We ran PBEsol on the band of the O-H stretch of hydrogen-bonded OH bonded to Si (the highest in wavenumber of 3 such; one mode per cell) at the reacting site after the step O-H* + Si(nPr)(OMe)3 → O-Si(OMe)3* + C3H8 on (101) surface of α-cristobalite SiO₂ with 4.9 Q³ silanols/nm² (lateral cell size 1.6 nm²) (remark: the product may have lower forms) and found that its average bond length for the stretching mode is 0.991 Å.